Calculated properties

* Sr2IrO5 (R3): r2SCAN shear modulus 46 GPa, Young's modulus 117 GPa
* Pb2Mn3O8 (R-3m): r²SCAN+U+rVV10 shear modulus 38 GPa, Young's modulus 95 GPa
* RbSbO3 (P6_322): r²SCAN+rVV10 shear modulus 36 GPa, Young's modulus 94 GPa
* CuMnS2 (I-42d): r2SCAN shear modulus 17 GPa, Young's modulus 48 GPa
* Ge3Se4 (C2/m): r²SCAN+rVV10 shear modulus 25 GPa, Young's modulus 66 GPa
* K2PdSnSe4 (I4/mcm): r2SCAN shear modulus 13 GPa, Young's modulus 33 GPa
* SrAgCuGeS4 (I-4): r²SCAN+rVV10 shear modulus 22 GPa, Young's modulus 59 GPa
* CdZnGe2As4 (I-4): r2SCAN shear modulus 37 GPa, Young's modulus 93 GPa
* Ni2CuSi (I4/mmm): r2SCAN shear modulus 58 GPa
* NaPd3AsP5 (C2/c): PBEsol shear modulus 46 GPa, Young's modulus 119 GPa
* InN (P4_2/mnm): r²SCAN+rVV10 shear modulus 46 GPa, Young's modulus 123 GPa
* TiNiZn2 (Fm-3m): r2SCAN shear modulus 48 GPa, Young's modulus 129 GPa
* CuIn2Al2F15 (P21/c): r²SCAN+rVV10 shear modulus 41 GPa, Young's modulus 93 GPa
* CoAl3O6 (P2): r2SCAN shear modulus 166 GPa, Young's modulus 411 GPa
* TlHo2(AsO4)3 (I4_1/a): r²SCAN+rVV10 shear modulus 69 GPa, Young's modulus 181 GPa
* KAgF2 (R-3m): r2SCAN shear modulus 9 GPa, Young's modulus 27 GPa